## Bi2SSb2SeTe4, tin incorporated on the antimony sublattice (Sn_{Sb}) (site 2 of 2) in a sheet, sublattice concentration 1/4
MACE-MPA-0 (machine-learned potential) results
substitution energy: -0.25 eV

## In3GaN4 (space group Cm), (010) surface, 5.2 Å film
SCAN results
calculated band gap: 0.68 eV